Calculated properties

| Formula | Case | Functional | Remark | q(EF = E_VBM), Si0.75Ge0.25 [e] | Stable defect charge state at EF = EC of Si0.75Ge0.25 [e] |
|---|---|---|---|---|---|
| Au at the Si site near the interface of HfO2/SiO2 on Si0.75Ge0.25(001) pseudomorphic to Si | 3.0 Å into the Si0.75Ge0.25 from interface 1, its upper (001) face against SiO2 | r²SCAN | one site in one model; shallow levels aren't counted | 0.00 | -1 |
| a Si vacancy with added 3 H near the interface of SiO2 on Si0.75Ge0.25(001) strained to Si | 3.5 Å into the Si0.75Ge0.25 from interface 1 | TASK | one site in one model; shallow levels aren't counted | 0.00 | -1 |